When RbCdAs (space group Pnma, orthorhombic) is calculated with r2SCAN+rVV10, the mass per unit volume is 5.63 g/cm3, the decomposition energy ΔE<sub>d</sub> (compound minus competing phases) is 41 meV atom⁻¹ and the cohesive energy is 2.24 eV per atom.
We ran DFT (r2SCAN) on HgCd<sub>2</sub> (space group I4/mmm, tetragonal) and found that its mass per unit volume is 10.32 g/cm3, its decomposition energy ΔE<sub>d</sub> (compound minus competing phases) is -2 meV atom⁻¹, its cohesive energy is 0.87 eV per atom and its density of states at the Fermi level is 0.28 per eV per atom.
When IrCuSi<sub>2</sub> (space group Pmn2<sub>1</sub>, orthorhombic) is calculated with DFT (r2SCAN), the mass per unit volume is 9.35 g/cm3, the decomposition energy ΔE<sub>d</sub> (compound minus competing phases) is 145 meV atom⁻¹, the cohesive energy is 5.41 eV per atom and the density of states at the Fermi level is 0.33 per eV per atom.
When Zr<sub>2</sub>TiN<sub>4</sub> (space group R-3m, rhombohedral) is calculated with DFT (r2SCAN), the mass per unit volume is 5.84 g/cm3, the decomposition energy ΔE<sub>d</sub> (compound minus competing phases) is 228 meV atom⁻¹ and the cohesive energy is 6.58 eV per atom.
When MgGaAsPo (space group R3m, rhombohedral) is calculated with DFT (r2SCAN), the mass per unit volume is 5.41 g/cm3, the decomposition energy ΔE<sub>d</sub> (compound minus competing phases) is 171 meV atom⁻¹ and the cohesive energy is 2.84 eV per atom.
We ran DFT (r2SCAN) on SrMg<sub>2</sub>Ge (space group P4/nmm, tetragonal) and found that its mass per unit volume is 3.42 g/cm3, its decomposition energy ΔE<sub>d</sub> (compound minus competing phases) is 11 meV atom⁻¹, its cohesive energy is 2.74 eV per atom and its density of states at the Fermi level is 0.16 per eV per atom.
We ran DFT (PBEsol) on full-Heusler Co<sub>2</sub>ZrSn and found that its mass per unit volume is 9.12 g/cm3, its decomposition energy ΔE<sub>d</sub> (compound minus competing phases) is 11 meV atom⁻¹ and its density of states at the Fermi level is 0.23 per eV per atom. Experimentally, it has a density of 8.99 g/cm³ (AlCu2Mn type, X-ray density).
When Sc<sub>2</sub>Te<sub>2</sub>Se (space group P3<sub>1</sub>12, trigonal) is calculated with r2SCAN+rVV10, the mass per unit volume is 5.10 g/cm3, the decomposition energy ΔE<sub>d</sub> (compound minus competing phases) is 18 meV atom⁻¹ and the cohesive energy is 4.83 eV per atom.
When Mo<sub>3</sub>ReO<sub>12</sub> (space group Pc, monoclinic) is calculated with r2SCAN+U, the mass per unit volume is 5.12 g/cm3, the decomposition energy ΔE<sub>d</sub> (compound minus competing phases) is 12 meV atom⁻¹ and the density of states at the Fermi level is 0.07 per eV per atom.
When TiS<sub>3</sub> (space group P2<sub>1</sub>/m, monoclinic) is calculated with r2SCAN+rVV10, the mass per unit volume is 3.22 g/cm3, the decomposition energy ΔE<sub>d</sub> (compound minus competing phases) is -24 meV atom⁻¹ and the cohesive energy is 4.68 eV per atom. In experiments on it, the density is 3.25 g/cm³ (x-ray).
We ran DFT (r2SCAN) on Cs<sub>3</sub>AuSn<sub>4</sub> (space group P-4m2, tetragonal) and found that its mass per unit volume is 4.96 g/cm3, its decomposition energy ΔE<sub>d</sub> (compound minus competing phases) is 44 meV atom⁻¹ and its cohesive energy is 2.67 eV per atom.
We ran r2SCAN+rVV10 on NiS (space group F-43m, cubic) and found that its mass per unit volume is 4.87 g/cm3, its cohesive energy is 4.41 eV per atom and its density of states at the Fermi level is 0.94 per eV per atom. As measured, NiS (phase not stated) has a density of 5500 kg/m³ and a cohesive energy of 189 kcal/mol.
When Y<sub>2</sub>AgCuO<sub>4</sub> (space group Amm2, orthorhombic) is calculated with DFT (r2SCAN), the mass per unit volume is 6.55 g/cm3, the decomposition energy ΔE<sub>d</sub> (compound minus competing phases) is 68 meV atom⁻¹, the cohesive energy is 5.84 eV per atom and the density of states at the Fermi level is 0.11 per eV per atom.
We ran r2SCAN+U+rVV10 on Sn<sub>2</sub>VO<sub>5</sub> (space group P-1, triclinic) and found that its mass per unit volume is 5.77 g/cm3 and its decomposition energy ΔE<sub>d</sub> (compound minus competing phases) is 84 meV atom⁻¹.
We ran r2SCAN+rVV10 on Nb2OTe2 (space group C2/m) and found that its mass per unit volume is 6.93 g/cm3, its decomposition energy ΔE<sub>d</sub> (compound minus competing phases) is 104 meV atom⁻¹, its cohesive energy is 5.42 eV per atom and its density of states at the Fermi level is 0.39 per eV per atom.
When YZr<sub>2</sub>Te<sub>3</sub> (space group P-6m2, hexagonal) is calculated with r2SCAN+rVV10, the mass per unit volume is 7.07 g/cm3, the decomposition energy ΔE<sub>d</sub> (compound minus competing phases) is 55 meV atom⁻¹, the cohesive energy is 5.18 eV per atom and the density of states at the Fermi level is 0.38 per eV per atom.